Simulation summary

[PBEsol] Ti4NbGe3 in I4/mcm, (101) surface, 6.8 Å film: surface energy = 2.00 J m-2
[rev-vdW-DF2] (112̄0)-oriented SrTiO₃ surface in #148, 10.7 Å film (remark: doubtful: it includes the strain energy of another functional's geometry): surface energy = 0.71 J m-2
[r2SCAN+D3(BJ)-ATM] (110)-oriented RuPt surface in #129, 5.7 Å film: surface energy = 2.95 J m-2
[HSE06] (110)-oriented Fe₃CoNi surface in #99, 6.9 Å film (remark: doubtful: it includes the strain energy of another functional's geometry): surface energy = 1.78 J m-2
[HSE12s] (101̄0)-oriented Sc₄RhInGa₂ surface in #166, 6.8 Å film (remark: doubtful: it includes the strain energy of another functional's geometry): surface energy = 1.29 J m-2
[BEEF-vdW] TaNiSi in P-62m, (10-10) surface, 15.9 Å film (remark: doubtful: it includes the strain energy of another functional's geometry): surface energy = 2.82 J m-2
[HSEsol] CaScPt2Al in I-4m2, (100) surface, 8.3 Å film (remark: doubtful: it includes the strain energy of another functional's geometry): surface energy = 1.25 J m-2
[HSE06] Co2Pd2Ni in R3m, (11-20) surface, 5.2 Å film (remark: doubtful: it includes the strain energy of another functional's geometry): surface energy = 1.38 J m-2